Calculations on CuFeLa2O6 (#148) with HSE06 yield a mean atomic volume of 12 Å³/atom. Calculations on BaLaNiCoO6 (R-3) with r²SCAN+U yield a calculated smallest direct gap of 1.01 eV. Calculations on BI3 (P63/m) with HSE06+D3 yield a ΔH_f of 0.0 eV per atom. As measured, BI3 (P63/m) has a formation enthalpy of -37 kJ/mol. Calculations on Mn5F16 (P-1) with r²SCAN+U yield a maximum local moment m_max of 4.15 Bohr magnetons, a net magnetization of 0.81 T and a magnetic energy difference ΔE = E_other − E_FM (lowest-energy other order) of 3 meV per magnetic atom. Calculations on PRhS4 (#12) with PBE yield a ΔH_f of -0.4 eV per atom. Calculations on B5CK (#139) with r2SCAN yield a crystal density of 2.49 g/cc and an E_coh per atom of 5.82 eV per atom. With HSE06, we obtain for F6HgMg2 (#146) a calculated smallest direct gap of 4.71 eV, a crystal density of 5.14 g/cc and a formation energy ΔE_cp relative to the most competing phases of 62 meV/atom. With DD-r²SCANH with spin-orbit coupling, we obtain for BaLu2S4 (#63) a calculated bandgap energy of 2.5 eV. Calculations on O3PbV (#62) with r²SCAN+U yield a maximum local moment m_max of 0.79 Bohr magnetons, a net magnetization of 0.00 T and a magnetic energy difference ΔE = E_other − E_FM (lowest-energy other order) of -33 meV per magnetic atom. Calculations on BaO3Ti (#166) with r2SCAN yield a ΔH_f of -3.4 eV per atom. Experiment gives BaO3Ti (P4mm) a formation enthalpy of -1659.8 kJ/mol (298 K). With r²SCAN+U, we obtain for MgCoCr4O8 (F-43m) a maximum local moment m_max of 2.48 Bohr magnetons, a net magnetization of 0.24 T and a magnetic energy difference ΔE = E_other − E_FM (lowest-energy other order) of -36 meV per magnetic atom. Calculations on Be2CePt2 (#164) with PBE yield a maximum local moment m_max of 0.40 Bohr magnetons, a net magnetization of 0.06 T, a modulus of the electron spin polarization P(E_F) of 58 % and a magnetic energy difference ΔE = E_other − E_FM (lowest-energy other order) of 0.0 meV per magnetic atom. Calculations on Ag2CuMnO4 (#12) with r²SCAN+U yield a maximum local moment m_max of 2.70 Bohr magnetons, a net magnetization of 0.24 T and a magnetic energy difference ΔE = E_other − E_FM (lowest-energy other order) of -47 meV per magnetic atom. Calculations on O7Rb4V2 (#12) with r²SCAN+rVV10 yield a crystal density of 3.80 g/cc, a formation energy ΔE_cp relative to the most competing phases of -13 meV/atom and an E_coh per atom of 5.04 eV per atom. With PBE, we obtain for LiCa2CuPb5 (P4/mmm) a crystal density of 7.59 g/cc, a formation energy ΔE_cp relative to the most competing phases of 155 meV/atom, an E_coh per atom of 2.80 eV per atom and a density of states at the Fermi energy of 0.48 per eV per atom. With r²SCAN+rVV10, we obtain for CsRbSe (#216) a crystal density of 3.60 g/cc, a formation energy ΔE_cp relative to the most competing phases of 23 meV/atom and an E_coh per atom of 2.71 eV per atom.